DFT results

Within HSE06, a ScHfIr₂(100) slab in I4/mmm, tetragonal (4.4 Å thick film) (remark: doubtful: it includes the strain energy of another functional's geometry) is found to have a surface energy γ of 1.94 J m⁻².
Within r²SCAN, a Sc₅Co₄Cu(101) slab in P4/mmm, tetragonal (12.0 Å thick film) is found to have a workfunction of 3.50 eV.